We ran HSE06 on a Mn_Si center in sinoite (disilicon dinitride oxide) (charge +1, spin 1, about C1 symmetry, nucleus: Si with 1 O at 1.61 Å and 3 N at 1.71 to 1.77 Å, 3.07 Å from the atom with the most spin, mean of 2 alike) (remark: the isotropic part lacks core polarization) and found that its ²⁹Si isotropic hyperfine coupling constant is -8.20 MHz and its b(²⁹Si) (A∥ = a + 2b) is -1.08 MHz. When Ge on Si's site next to O on C's site in 4H-SiC (P63mc) (4H polytype, charge +1, spin 1/2, on the hexagonal site of C and the quasi-cubic site of Si, about Cs symmetry, nucleus: Si with 4 C at 1.87 to 1.89 Å, 3.09 Å from the atom with the most spin, mean of 2 alike) is calculated with PBEsol on HSE06 geometries (remark: the isotropic part lacks core polarization), the ²⁹Si isotropic hyperfine coupling constant is -21.1 MHz and the b(²⁹Si) (A∥ = a + 2b) is -0.99 MHz. When the Al_Si-B_Si associate in β-trisilicon tetranitride (P63/m) (charge -1, spin 1/2, about Cs symmetry, nucleus: Si with 4 N at 1.73 to 1.76 Å, 3.22 Å from the atom with the most spin, mean of 2 alike) is calculated with HSE06 (remark: the isotropic part lacks core polarization), the ²⁹Si isotropic hyperfine coupling constant is 3.66 MHz and the b(²⁹Si) (A∥ = a + 2b) is -0.59 MHz. When the B_Si-F_O associate in zircon-type hafnium(IV) silicate (charge +1, spin 1/2, about Cs symmetry, nucleus: Si with 4 O at 1.62 to 1.63 Å, 3.2 Å from the atom with the most spin) is calculated with HSE06 (remark: the isotropic part lacks core polarization), the ²⁹Si isotropic hyperfine coupling constant is 1.37 MHz and the b(²⁹Si) (A∥ = a + 2b) is -0.34 MHz. We ran HSE06 on Ag on Si's site in zinc-blende SiGe (F-43m) (an ordered alloy, charge -1, spin 1, about C3v symmetry, nucleus: Si with 4 Ge at 2.40 Å, 7.84 Å from the atom with the most spin, mean of 6 alike) (remark: the ground state is unsure; the isotropic part lacks core polarization) and found that its ²⁹Si isotropic hyperfine coupling constant is -5.06 MHz and its b(²⁹Si) (A∥ = a + 2b) is -1.16 MHz. We ran r2SCAN on HSE06 geometries on the Hf_Si-Na_i associate in quartz (silicon(IV) oxide) (P3221) (charge 0, spin 1/2, about C1 symmetry, nucleus: Si with 4 O at 1.58 to 1.64 Å, 3.52 Å from the atom with the most spin) (remark: this charge is never the stable one; the isotropic part lacks core polarization) and found that its ²⁹Si isotropic hyperfine coupling constant is -9.84 MHz and its b(²⁹Si) (A∥ = a + 2b) is -0.79 MHz. We ran PBEsol on HSE06 geometries on the Zn_Si-Li_i associate in elemental silicon (Si) (charge 0, spin 1/2, about C1 symmetry, nucleus: Si with 4 Si at 2.36 to 2.37 Å, 7.69 Å from the atom with the most spin) (remark: probably depends on the cell's size; the isotropic part lacks core polarization) and found that its ²⁹Si isotropic hyperfine coupling constant is -5.70 MHz and its b(²⁹Si) (A∥ = a + 2b) is -2.70 MHz. We ran PBEsol on HSE06 geometries on the Si_Ga-H_i associate in gallium monoarsenide (GaAs) (charge +1, spin 1/2, about C3v symmetry, nucleus: Si with 1 H at 1.54 Å and 3 As at 2.36 Å, part of the defect, 3.4 Å from the atom with the most spin) (remark: this charge is never the stable one; the isotropic part lacks core polarization) and found that its ²⁹Si isotropic hyperfine coupling constant is -224 MHz and its b(²⁹Si) (A∥ = a + 2b) is -23.9 MHz.